Simulation summary

surface decomposition of Mo(OH)* to Mo* + OH* over Mo(111)
functional: optB88-vdW//rev-vdW-DF2
remark: this method puts whole depositions too far uphill
reaction energy with each species adsorbed separately: 0.31 eV

wurtzite GaN (#186), Au_{Ga} center, in its lowest form at each charge
functional: DD-r2SCAN
remark: not checked against measurements
ΔV_rel (q = +1, EF = EV): 7.9 Å3
charge-state +1 relaxation volume, Fermi level pinned to the conduction band edge: 14.0 Å3
gradient of formation energy against tensile biaxial strain, (001) plane, charge +1, p-type limit (EF at VBM): -176 meV/%
∂E_form/∂ε for [100] uniaxial loading with free lateral relaxation, tensile strain positive, charge +1, Fermi energy at the VBM: -59 meV/%

HfO2 (#29), O_{i} center, charge +1, spin 1/2, about C1 symmetry, nucleus: Hf with 8 O at 2.04 to 2.30 Å, 2.19 Å from the atom with the most spin
functional: DD-PBE0 on HSE06 geometries
remark: this charge is never the stable one; the electron may be partly the host's own
spin density integrated over the atom's Voronoi cell: -0.007 electrons

Si(110) with a monolayer of H (one on each outermost Si atom), etch step (*Si)SiF3 + HF(g) + NH3(g) → *SiH + NH3(g) + SiF4(g) (HF breaking the last Si-Si back bond, with NH3 as the proton's relay; once the site has reacted with 2 HF), 1.25 nm² cell
functional: RPBE//r2SCAN+rVV10
remark: r2SCAN+rVV10 missed its lab check on barriers
activation barrier (from an intermediate): 0.09 eV
transition-state energy relative to the separated reactants: 0.25 eV
ΔE_overall (maximum of later-state minus earlier-state energy, incl. desorption): 0.75 eV

Al5Mo (R-3c), Al on Mo's site paired with one Mo vacancy
functional: RPBE + transition-state theory with r2SCAN vibrations
remark: the same calculation in r2SCAN missed its lab check on diffusion in compounds
log10 of the basal-plane defect diffusion coefficient in cm²/s at 300 °C: -32.4

the reaction RuCl(CO)* → RuCl* + CO* on Al-terminated RuAl(100) precovered with 5.6 I per nm², 1.07 nm² cell
functional: RPBE//rev-vdW-DF2
remark: the surface itself rearranges; the barrier may be too high, as the path starts above the reactants' lowest state; the saddle has no imaginary mode on a rigid slab
activation energy of the reverse reaction from the separately adsorbed products: 0.80 eV

gas-phase dissociation GeCl4(NH3)⁺ (in loosely held pieces) → GeCl3(NH3) + Cl⁺
functional: ωB97M-V//ωB97X-D3(BJ)
remark: not checked against measurements; DFT may falsely share the charge between the ion's pieces
0 K dissociation energy: 6.83 eV

unsupported ZnO(100) film (NaCl structure, Fm-3m, 6 cation layers), bare
functional: PBEsol on r2SCAN+rVV10 geometries
remark: not checked against measurements
surface energy σ (mean of both faces): 0.74 J/m2
energy relative to bulk wurtzite (P63mc): 365.7 meV per cation
energy of the crystal that it was cut from relative to the bulk wurtzite (P63mc) phase: 226.5 meV per cation
magnitude of the vacuum-level step across the film: 0.01 eV

CH2CHCH2* → CH2CCH2* + H* on Ir(111)
functional: harmonic transition-state theory on optB88-vdW//rev-vdW-DF2
remark: the same calculation in rev-vdW-DF2 missed its lab check on barriers
log10 of the forward rate coefficient in s⁻¹ at 200 °C: 8.5
log10 of the forward rate coefficient in s⁻¹ at 300 °C: 9.2
log10 of the forward rate coefficient in s⁻¹ at 400 °C: 9.7
base-10 logarithm of the per-site reverse rate constant in s⁻¹ at 300 °C and unit coverages: 8.6

amorphous InGaZnO_x (In/Ga/Zn molar ratio 3/1/2), Zn atom (neighbours O at 1.98, 2.00, 2.09 and 2.33 Å; H at 1.67 Å; nearest metal Ga at 2.99 Å; 1.67 Å from the defect) at an O vacancy holding one H (charge -1; as H on metal; the missing O was bonded to 2 In, 1 Ga and 1 Zn; nearest metals Ga at 1.9 Å, Zn at 1.9 Å, In at 2.1 Å, In at 2.3 Å and In at 3.7 Å)
functional: HSE06 on r2SCAN geometries
remark: such values missed their lab check; a learned potential made the glass; metals trap two of the electrons, and in HSE06 such forms are almost never as stable as charge +1
⁶⁷Zn quadrupole coupling constant (C_Q): 20.5 MHz
electric-field-gradient (EFG) asymmetry η: 0.62

4H-SiC, S_{Si} center, on the quasi-cubic site of Si, net spin 1 μB at charge +1 and 0 μB at charge 0
functional: DD-r2SCAN
remark: the same atoms are lower as another defect; from an extrapolated curve; such barriers missed their lab check, and real ones can be far lower
classical barrier to electron trapping by the defect in charge state +1, from configuration-coordinate curves: 0.33 eV

amorphous Al2O3 surface with an OH density of 7.2 nm⁻², reaction [CHO2]* + Mo(CO)6 → [CHO2]Mo(CO)5* + CO at a full inhibitor layer of HCOOH (bound by HCOOH + OH* → CHO2* + H2O; 4.5 per nm²), 1.11 nm² cell
functional: r2SCAN+rVV10
remark: one patch of a glass that a learned potential made; the slab has a lower form
q_Bader of the reacting O atom at the transition state: -1.25 e
q_Bader of the reacting Mo atom at the transition state: 1.49 e
q_Bader of the reacting C atom at the transition state: 1.10 e

O on S's site beside O on S's site in the same plane in free-standing monolayer 2H-MoS2
functional: HSE06
remark: a lower bound, as the guest's own compounds aren't counted; not checked against measurements
E_f (q = 0, Mo-rich, μ_O from O2 gas): -4.93 eV
E_f (q = 0, S-rich, μ_O from O2 gas): -2.00 eV

interstitial H near the interface of SiO2 on Si(001) under 1.5% biaxial tension, 8.2 Å into the Si from interface 1, bonded to 2 Si at charge +1, bonded to 1 Si at charge -1
functional: HSE06
remark: one site in one model
net magnetic moment (spin only) in charge state -1: 0.00 μ_B
shortest bond length of the H atom, to Si, charge state -1: 1.676 Å
IAO charge of the H atom, charge state -1: -0.23 e

amorphous Al2O3 film on amorphous In3GaZn2O8, O atom (bonded to 3 Al at 1.79 to 1.82 Å; 2.4 Å from the defect's centre; 5.0 Å into the amorphous Al2O3 from the interface) at an O vacancy (charge +2; 4.2 Å into the amorphous Al2O3 from the interface) in a stack
functional: HSE06 ΔSCF
remark: atoms' shifts narrowly missed their lab check; one small model of the interface; includes a wider rearrangement of the stack
O 1s chemical shift relative to the same atom in the absence of the defect: 0.86 eV

Ge-Si bond breaking by HF2⁻(aq) in SiGe modeled as a GeH(OH)2-SiH3 cluster, 3 further explicit waters, etchant at 1 mol/L, direct path with no adduct
functional: ωB97M-V/SMD//B3LYP-D4
remark: this method missed its lab check; the change with temperature is unreliable; ωB97M-V's barriers for Ge and SiGe are far above those from measured etch rates
activation free energy at 80 °C (largest rise from the reactants or any earlier minimum): 151.7 kJ/mol
log10 of the pseudo-first-order Eyring rate constant per bond in s⁻¹ at 80 °C and 1 mol/L etchant: -9.6